Computed values

## sulfur at the [1-10] tilt Σ11 (113) symmetric coincidence-site-lattice grain boundary in FCC Ag, solute coverage of one atom per 0.70 nm²
GGA-PBEsol results
remark: the same calculation in r2SCAN missed its lab check
impurity segregation energy from substitutional solution in bulk silver, energetically most favourable site (negative if bound): -0.13 eV